Computed values

r2SCAN+rVV10 predicts that RuAuTe$_{4}$ (P2/m) has an unscreened Drude plasma energy of 2.19 eV, a minimum unscreened ħω_p over polarizations of 1.15 eV, an energy of the lowest plasmon mode of 18.09 eV, a solar absorptance at zero transmittance of 49 %, a VLT (10 nm film) of 27 % and a width of the energy range where the principal components of Re ε differ in sign of 0.00 eV.
r²SCAN predicts that trilayer nickelate Ni$_{3}$La$_{4}$O$_{8}$ has an antiferromagnetic transition temperature of 300 K, a magnetic transition temperature from mean-field theory (MFT) of 727 K, an asymptotic Curie temperature of 141 K, a bandwidth of the spin-wave dispersion of 504 meV, a maximum magnon velocity of 54 km/s and a minimum spin-wave velocity of 0.93 km/s. Experiment gives it a Néel temperature of 105 K (coincides with metal-insulator transition).